Calculated properties

Formula, Symmetry, Method, Volume [Å³/atom]
BaNi2O6Ti, P-1, r²SCAN+U, 11.4